DFT results

[r2SCAN+D3(BJ)-ATM] Nb4W2Mo3 (space group P-3m1), Zr(Nb) defect (14-fold site), 1 of 16 replaced: ΔE_sub = 0.54 eV
[r²SCAN] ordered Sn0.5Ge0.4Si0.1 (space group Cm), Sb(Sn) defect (site 5 of 5), x_Sb = 4%: DOS near E_F (about ±0.4 eV) = 0.137 states/eV per atom